{"compound": "ordered CdTe0.25S0.75", "space_group": "P-43m", "method": "hybrid DFT (HSE06)", "N_v*K* for holes (HSE06)": 1.8, "HSE06 hole effective mass along the lightest direction [m_0]": 0.81, "maximum effective mass of holes over all directions with the HSE06 hybrid functional [m_0]": 0.81, "smallest HSE06-calculated vertical energy distance from the hole band to the next band near the VB edge [eV]": 0.00, "assured hole Fermi surface complexity factor (HSE06)": 1.8, "assured valence-band density of states effective mass at the HSE06 level [m_0]": 1.20}
{"compound": "Ba4P2O", "space_group": "Cmce", "method": "hybrid DFT (HSE06)", "N_v*K* for holes (HSE06)": 1.6, "HSE06 hole effective mass along the lightest direction [m_0]": 0.60, "maximum effective mass of holes over all directions with the HSE06 hybrid functional [m_0]": 1.69, "smallest HSE06-calculated vertical energy distance from the hole band to the next band near the VB edge [eV]": 0.09, "assured hole Fermi surface complexity factor (HSE06)": 1.1, "assured valence-band density of states effective mass at the HSE06 level [m_0]": 0.83}
{"compound": "GaIn2TlTe4", "space_group": "I222", "method": "hybrid DFT (HSE06)", "N_v*K* for holes (HSE06)": 1.6, "HSE06 hole effective mass along the lightest direction [m_0]": 0.31, "maximum effective mass of holes over all directions with the HSE06 hybrid functional [m_0]": 2.32, "smallest HSE06-calculated vertical energy distance from the hole band to the next band near the VB edge [eV]": 0.77, "assured hole Fermi surface complexity factor (HSE06)": 1.6, "assured valence-band density of states effective mass at the HSE06 level [m_0]": 0.59}
{"compound": "B3 ZnO", "method": "hybrid DFT (HSE06)", "N_v*K* for holes (HSE06)": 2.3, "HSE06 hole effective mass along the lightest direction [m_0]": 1.58, "maximum effective mass of holes over all directions with the HSE06 hybrid functional [m_0]": 1.58, "smallest HSE06-calculated vertical energy distance from the hole band to the next band near the VB edge [eV]": 0.00, "assured hole Fermi surface complexity factor (HSE06)": 2.3, "assured valence-band density of states effective mass at the HSE06 level [m_0]": 2.80}
{"compound": "ordered CdSe0.2S0.8", "space_group": "R3m", "method": "hybrid DFT (HSE06)", "N_v*K* for holes (HSE06)": 1.7, "HSE06 hole effective mass along the lightest direction [m_0]": 0.42, "smallest HSE06-calculated vertical energy distance from the hole band to the next band near the VB edge [eV]": 0.20, "assured hole Fermi surface complexity factor (HSE06)": 1.7, "assured valence-band density of states effective mass at the HSE06 level [m_0]": 0.90}
{"compound": "CdBeS2", "space_group": "I-42d", "method": "hybrid DFT (HSE06)", "N_v*K* for holes (HSE06)": 1.1, "HSE06 hole effective mass along the lightest direction [m_0]": 0.76, "maximum effective mass of holes over all directions with the HSE06 hybrid functional [m_0]": 0.90, "smallest HSE06-calculated vertical energy distance from the hole band to the next band near the VB edge [eV]": 0.06, "assured hole Fermi surface complexity factor (HSE06)": 1.1, "assured valence-band density of states effective mass at the HSE06 level [m_0]": 0.90}
{"compound": "GaIn2TlSe4", "space_group": "I222", "method": "hybrid DFT (HSE06)", "N_v*K* for holes (HSE06)": 1.7, "HSE06 hole effective mass along the lightest direction [m_0]": 0.35, "maximum effective mass of holes over all directions with the HSE06 hybrid functional [m_0]": 3.37, "smallest HSE06-calculated vertical energy distance from the hole band to the next band near the VB edge [eV]": 1.18, "assured hole Fermi surface complexity factor (HSE06)": 1.7, "assured valence-band density of states effective mass at the HSE06 level [m_0]": 0.72}
{"compound": "BaS3", "space_group": "P-421m", "method": "hybrid DFT (HSE06)", "N_v*K* for holes (HSE06)": 0.9, "HSE06 hole effective mass along the lightest direction [m_0]": 1.44, "maximum effective mass of holes over all directions with the HSE06 hybrid functional [m_0]": 1.86, "smallest HSE06-calculated vertical energy distance from the hole band to the next band near the VB edge [eV]": 0.04, "assured hole Fermi surface complexity factor (HSE06)": 0.9, "assured valence-band density of states effective mass at the HSE06 level [m_0]": 1.62}